## Mo(110) clean surface, reaction SiMe3* → SiMe2* + Me* (further dissociation; following SiMe3(NMe2) → SiMe3* + NMe2*; the grafted Si is bonded to three Mo of the surface), 1.12 nm² slab cell
r2SCAN+rVV10 results
remark: not checked against measurements
activation barrier: 0.50 eV
reverse barrier: 0.43 eV

## otherwise H-covered Si(001)-2×1, reaction Si2H6(g) → Si2H5* + H* (dissociative adsorption) at the two atoms of one dimer (bare Si and bare Si), 2.36 nm² cell
transition-state theory on HSE06-D3(BJ)//r2SCAN+rVV10 with a CCSD(T) cluster correction results
remark: r2SCAN+rVV10 missed its lab check on barriers
log10 of the rate of crossing the barrier in s⁻¹ (from the gas at 1 Torr, per free site, 400 °C): 2.5
log10 of the rate of crossing the barrier in s⁻¹ (from the gas at 1 Torr, per free site, 600 °C): 2.4
log10 of the rate of crossing the barrier in s⁻¹ (from the gas at 1 Torr, per free site, 800 °C): 2.3
log10 of the rate of crossing the barrier in s⁻¹ (from the gas at 1 Torr, per free site, 1000 °C): 2.3
log10 of the rate constant of crossing the barrier in s⁻¹ (from the adsorbed state, 400 °C): 10.5
log10 of the rate constant of crossing the barrier in s⁻¹ (from the adsorbed state, 600 °C): 10.9

## methylated a-SiO<sub>2</sub> slab modeling SiOCH, bearing 2.8 Si-CH<sub>3</sub> groups and 1.4 OH groups per nm², reaction O-[C6H15Si]* + Ru(EtCp)2 → O-Ru(EtCp)* + [C6H15Si]EtCp (Ru(EtCp)2 = bis(ethylcyclopentadienyl)ruthenium) at a full inhibitor layer of butyl(dimethylamino)dimethylsilane (bound by SiMe2(nBu)(NMe2) + H* → SiC6H15* + C2H7N; 0.7 per nm²), lateral cell area: 1.45 nm²
HSE06-D3(BJ)//r2SCAN+rVV10 results
remark: not checked against measurements; a higher saddle may lie on the way; from a constrained structure, not a true saddle; one patch of a glass that a learned potential made; the slab may have a lower form
transition-state energy (relative to the separated reactants): 3.24 eV
activation barrier (from the adsorbed state): 4.02 eV

## gaseous In(OH2), name: aquaindium
binary-encounter-Bethe (BEB) theory on Hartree-Fock orbitals with an ωB97M-V threshold results
remark: not checked against measurements
peak total electron-impact ionization cross section: 8.08 Å²
electron energy at the peak of the ionization cross section: 57 eV

## the gas-phase reaction Sc(OiPr)3 → Sc(OH)(OiPr)2 + propene
ωB97M-V//PBE0-D3(BJ) results
remark: not checked against measurements
activation enthalpy at 298 K (one step): 273.7 kJ/mol
Gibbs energy of activation at 298 K and 1 bar (one step): 275 kJ/mol
Gibbs energy of activation at 500 K and 1 bar (one step): 276 kJ/mol
Gibbs energy of activation at 700 K and 1 bar (one step): 277 kJ/mol

## Cu in Fm-3m, free-standing 5.06 nm thick (110) film, 40 atomic layers, 300 K, current along [1-10]
PBEsol on rescaled r2SCAN geometries results
remark: not checked against measurements
ballistic conductance per width (Fermi level shifted by -0.2 eV): 74.6 G₀/nm
ballistic conductance per width (Fermi level shifted by -0.1 eV): 75.2 G₀/nm
ballistic conductance per width (Fermi level shifted by +0.1 eV): 75.2 G₀/nm
ballistic conductance per width (Fermi level shifted by +0.2 eV): 75.8 G₀/nm

## gas-phase reaction WCl5(NHMe2) → WCl5 + HNMe2
ωB97M(2)//PBE0-D3(BJ) results
remark: this method missed its lab check; spin-orbit coupling is treated only roughly
bond dissociation enthalpy at 298 K: 135.3 kJ/mol

## a-Al<sub>2</sub>O<sub>3</sub> (7.2 F/nm²), surface Al atom (bonded to F and 4 O, and to F of the adsorbate; 3.4 Å below the adsorbate-free surface's top heavy atom) beside reacted SiF4 (split into F3Si (on Al, F and O) and F (on Al)), 0.90 nm⁻² coverage
r2SCAN ΔSCF on r2SCAN+rVV10 geometries results
remark: its lab check passed, but had no case like this; one small patch, and a learned potential made the glass; the surface is metastable, as it has a lower form; its calibration, in a metal, may not carry over; other products may be lower
core-level Al 2p3/2 binding energy (from the vacuum level of the adsorbate-free surface, calibrated to one measured line): 81.65 eV